Computed values

formula	space group	system	method	remark	result	observed
VBa2S4	P2_1/m	neutral vacancy on the S sublattice (v(S)) (site 1 of 3), 28-atom cell, chemical potentials of the pure elements	r²SCAN+D3(BJ)-ATM	doubtful: it includes the strain energy of another functional's geometry	defect formation energy 3.42 eV	-
Cu2YMg4	R-3m	neutral Y antisite on the Mg site (YMg) (4-fold site), 28-atom cell, chemical potentials of the pure elements	r²SCAN+SOC	doubtful: it includes the strain energy of another functional's geometry	defect formation energy 0.60 eV	-
Sc5SeS5	P-1	(010) surface, 16.4 Å film	HSE12s	-	theoretical band gap 0.00 eV	-
Hf3AlC2 MAX phase	P63/mmc	neutral Hf vacancy (3-fold site), 36-atom cell, from the pure elements	DFT (PBEsol)	-	defect formation energy 5.92 eV	-
SnPb4GeBr12	C2/m	-	hybrid DFT (HSE06)	doubtful: it includes the strain energy of another functional's geometry	energy of mixing from Pb2SnBr6 and Pb2GeBr6 in the R-3m structure -0.871 meV/atom	-
monoclinic gallium(III) sulfide	Cc	Be on the Ga site (BeGa) (site 2 of 2), 1/12 substitution	DFT (r2SCAN)	-	theoretical widest gap near the Fermi level 2.256 eV; theoretical gap between filled and empty levels 0.000 eV	undoped Ga2S3 (Cc): band gap 3.2 eV
CoLa3	Pnma	-	DFT (r2SCAN)	-	lattice constant a 6.964 Å; lattice constant b 9.943 Å; lattice constant c 6.854 Å; density 6.657 g/cm³; mean distance to the nearest neighbour 2.570 Å; shortest distance between two atoms 2.346 Å	-
RhZnYGe2	I-4m2	neutral vacancy on the Rh sublattice (VRh), cell size N_atoms = 25	DFT (r2SCAN)	-	mean outward shift of the defect site's first shell of neighbours -0.040 Å; largest shift of a host atom 0.053 Å	-
ZnCdMg2O4	I-42m	(100)-oriented surface, film 11.8 angstroms in thickness	hybrid DFT (HSE06)	-	electron affinity 5.92 eV	-
Sn2Cu2Mg2Sr	R-3m	-	PET-MAD-S 1.6 (machine-learned potential)	-	volume 22.2 Å³/atom	-
Cu2NiLa	P-1	(001)-oriented surface, film 18.0 angstroms in thickness	MACE-MPA-0 (machine-learned potential)	-	surface energy 0.79 J/m2	-
PtPd3	P-6m2	-	optB88-vdW	-	density of states within about 0.2 eV of the Fermi level 2.034 states/eV per atom; mean Fermi velocity 2.557 10⁵ m/s	-
SnCd2HgS4	I-4	-	DFT (LDA)	-	hole mass (harmonic mean over directions) 0.829 m_e	-
Mg2HfTiN4	P2/m	neutral Ti vacancy, 32-atom cell, from the pure elements	PET-OMat-S (machine-learned potential)	-	defect formation energy 10.11 eV	-
TaPt2S2Se4	P3m1	neutral S-on-Se antisite (site 2 of 4), 36-atom cell, from the pure elements	HSE06+D3(BJ)	doubtful: it includes the strain energy of another functional's geometry	defect formation energy -0.36 eV	-
Y2SSeH2	P-3m1	(11-20)-oriented surface, film 3.8 angstroms in thickness	SG4	doubtful: it includes the strain energy of another functional's geometry	surface energy 0.89 J/m2	-